{"formula": "Sr₂BiTaO₆", "sg": "Pmm2", "xc": "revPBE", "remark": "doubtful", "hole mass (harmonic mean over directions) [m_e]": 1.165}
{"formula": "ZnS", "sg": "P3m1", "case": "+2.4% biaxial strain in the (0001) plane", "lab value": "unstrained ZnS (phase not stated): hole mass = 0.58 m_e", "xc": "DFT-PBE", "hole mass (harmonic mean over directions) [m_e]": 0.395, "energy relative to the unstrained cell [meV/atom]": 9.598, "mean in-plane stress, positive in tension [GPa]": 3.231}
{"formula": "In4AsP3", "sg": "Cc", "xc": "DFT-PBE", "remark": "doubtful: the gap is so narrow that the bands may be inverted", "hole mass (harmonic mean over directions) [m_e]": 0.063}
{"formula": "GaAlN2", "sg": "P3m1", "xc": "DFT-PBE", "hole mass (harmonic mean over directions) [m_e]": 0.682}
{"formula": "La₂Ti₂O₇", "sg": "Cmc2₁", "case": "+2.4% shear strain between [010] and [100]", "xc": "DFT (LDA)", "remark": "doubtful", "hole mass (harmonic mean over directions) [m_e]": 3.386}
{"formula": "ordered Sn₀.₂₅Si₀.₇₅O₂", "sg": "Immm", "case": "-1% biaxial strain in the (001) plane", "xc": "DFT-PBE", "hole mass (harmonic mean over directions) [m_e]": 1.401, "energy relative to the unstrained cell [meV/atom]": 4.533, "mean in-plane stress, positive in tension [GPa]": -7.566}
{"formula": "SnSiO4", "sg": "I41md", "xc": "DFT-PBEsol", "hole mass (harmonic mean over directions) [m_e]": 1.372, "shear modulus (Hill average) [GPa]": 95.53, "Young's modulus (Hill average) [GPa]": 249.8, "elastic constant C11 [GPa]": 411.4, "elastic constant C12 [GPa]": 11.47, "elastic constant C13 [GPa]": 156.3}
{"formula": "BaCaTi2O6", "sg": "P4/mmm", "case": "+1% uniaxial strain along [110]", "xc": "rVV10", "remark": "doubtful", "hole mass (harmonic mean over directions) [m_e]": 1.213}